Crystal	System	Functional	Remark	Result
heavily Ga-doped Si3Ge (P-4m2) with 0.521% substitution on the Si sublattice (1.9×10²⁰ cm⁻³)	ordered alloy host, neutral dopants in a periodic supercell, site with 2 Si and 2 Ge neighbors, lattice fixed at undoped r2SCAN values, C2v site, without spin-orbit coupling	LAK on r2SCAN geometries	not checked against measurements; another form is close in energy, and other methods may prefer it	shift on doping of the lowest level into which the valence band edge splits -0.228 eV; spectral weight of the lowest level into which the valence band edge splits 9 %; shift on doping of the second-lowest level into which the valence band edge splits 0.054 eV; spectral weight of the second-lowest level into which the valence band edge splits 90 %
reaction Ru(CH3)Cp(CO)2* → Ru(CH2)Cp(CO)2* + H* on Ru(0001) precovered with 1.9 (Cp) per nm²	surface cell area 1.59 nm²	r2SCAN+rVV10//rev-vdW-DF2	the same calculation in rev-vdW-DF2 missed its lab check on clean surfaces' barriers; the clean surface's value is doubtful	energy of the transition state less that on the clean surface, both relative to the gas 0.26 eV
Si(OSiH3)2(NH2)-NHSiH3 + H2F3⁻ reaction in water (Si–N cleavage, silicon oxynitride cluster model)	+3 explicit H2O, 1 M etchant, associative route, 2nd alternative to the lowest route found	ωB97M-V/SMD//B3LYP-D4	this method missed its lab check; ωB97M-V's Si-N barriers are far below those from measured etch rates	Gibbs energy barrier at 25 °C (largest rise from the reactants or any minimum reached first) 50.8 kJ/mol
polar orthorhombic (Pca21) HfO2 with Mg on 6.25% of the cation sites and Mo on 6.25% of the cation sites	fully relaxed, one Hf28Mg2Mo2O64 SQS, lowest unconstrained polarization switching pathway found for 32 f.u.	r2SCAN+rVV10	not checked against measurements; the saddle is unconfirmed	switching barrier 42.1 meV per formula unit
amorphous In-Zn oxide (In:Zn = 1:5)	O atom (neighbours Zn at 1.86 Å (which has 4 O), Zn at 1.90 Å (4 O), Zn at 1.91 Å (5 O)), defect-free, quenched sample 6, rearranged to a lower form, 1 eV broadening, energy scale calibrated to ZnO's measured peak	r2SCAN with half a core hole	such values missed their lab check; a learned potential made the glass	onset of the O K-edge absorption (where the cross-section reaches 0.25 Mb) 531.40 eV; centroid of the O K-edge absorption (over 528 to 548 eV) 538.91 eV; peak energy of the O K-edge absorption (1st of 4 peaks) 534.1 eV; peak energy of the O K-edge absorption (2nd of 4 peaks) 536.3 eV; peak energy of the O K-edge absorption (3rd of 4 peaks) 537.8 eV; peak energy of the O K-edge absorption (4th of 4 peaks) 546.5 eV
beta-Ga2O3	substitutional Pt impurity at the Ga site, charge 0, spin 1/2, on the Ga site with 6 O at a mean 2.00 Å, about C1 symmetry, nucleus: Ga with 6 O at 1.89 to 2.11 Å, 3.1 Å from the atom with the most spin	DD-PBE0 on HSE06 geometries	the isotropic part lacks core polarization	isotropic ⁶⁹Ga hyperfine coupling a -22.8 MHz; axial ⁶⁹Ga hyperfine coupling b (A∥ = a + 2b) 0.59 MHz
(10-14) CoCl2	reaction Co(OH)2* → Co vacancy + Co(OH)2(g) at a top Co atom (originally bonded to 5 Cl), 1.49 nm² surface cell	ωB97M-V//r2SCAN+rVV10	not checked against measurements; a structure isn't fully relaxed	desorption energy of the etch product 4.08 eV
amorphous ternary oxide containing indium and zinc in a mole ratio of 1 to 1	O atom (bonded to 4 In; 3.13 Å from the defect) at an O vacancy holding two H (charge +2; as one H on metal and a hydroxyl; the missing O was bonded to 3 In and 1 Zn; nearest metals Zn at 1.8 Å, In at 2.2 Å, In at 2.3 Å, In at 2.8 Å and In at 3.0 Å)	r2SCAN meta-GGA	such values missed their lab check; a learned potential made the glass	quadrupole coupling C_Q of ¹⁷O -3.35 MHz; field-gradient asymmetry η 0.56
amorphous In-Ga-Zn oxide (In:Ga:Zn = 5:1:3)	O atom (bonded to 1 In, 1 Ga and 2 Zn; 3.71 Å from the defect) at interstitial H (charge -1; as H on metal; nearest metals Zn at 1.7 Å, Zn at 1.9 Å, In at 2.3 Å, Ga at 2.4 Å and Zn at 3.1 Å)	r2SCAN meta-GGA	such values missed their lab check; a learned potential made the glass; usually not the lowest form at this charge	quadrupole coupling C_Q of ¹⁷O 2.05 MHz; field-gradient asymmetry η 0.34
heavily Te-doped GaAlAs2 (P-4m2) with 3.12% substitution on the As sublattice (6.8×10²⁰ cm⁻³)	non-SOC calculation, ordered alloy host at its undoped r2SCAN lattice constants, periodic neutral impurity array	r2SCAN meta-GGA	not checked against measurements	Fermi level above the conduction band edge (undoped host with as many electrons in rigid bands) 0.440 eV; density of states at the Fermi level (undoped host with as many electrons in rigid bands) 5e+21 per eV per cm³
Si-Si scission by NH2O⁻(aq) (Si model cluster: SiH(SiH3)(OH)-SiH3)	explicit solvation by 3 further H2O, 1 mol dm⁻³ etchant, by an associative mechanism	PBE0-D3(BJ)/SMD//B3LYP-D4	this method missed its lab check	Gibbs energy of the product complex relative to the separated reactants (25 °C) -84.3 kJ/mol
aqueous conversion of [LaBr(H2O)7]²⁺ (square antiprismatic, singlet) to [LaBr(H2O)6]²⁺ (capped octahedral, singlet)	balanced with H2O(l)	ωB97M-V/SMD//B3LYP-D4 with no outer waters	not checked against measurements	standard Gibbs energy change at 25 °C 5.0 kJ/mol